| Formula | Space group | System | Functional | D(E) averaged from about 0.4 eV below to about 0.4 eV above E$_{F}$ [states/eV per atom] |
|---|---|---|---|---|
| W$_{3}$CrB$_{4}$ | #1 | selenium atom occupying a boron lattice site (site 4 of 4), 1 in 16 | r²SCAN+SOC | 0.428 |
| NbW$_{3}$S$_{6}$Te$_{2}$ | #8 | - | r²SCAN | 0.279 |
| Ti6VSb2 | P-62m | neutral Sb vacancy, 27-atom cell | HSEsol | 0.737 |
| rock salt tantalum(IV) carbide | #225 | palladium atom occupying a tantalum lattice site, 1 in 16 | HSE | 0.298 |
| V$_{11}$Ru | #12 | tantalum atom occupying a vanadium lattice site (site 3 of 5), 1 in 22 | DFT-LDA | 1.313 |
| Au$_{5}$Ag$_{3}$In$_{6}$Sn$_{2}$ | #25 | - | HSE12s | 0.284 |
| ScAl$_{2}$Si | #123 | - | HSE | 0.325 |
| Mg3Rh3Ge | R-3m | In substituting for Mg, 1 in 12 | OFR2 | 0.280 |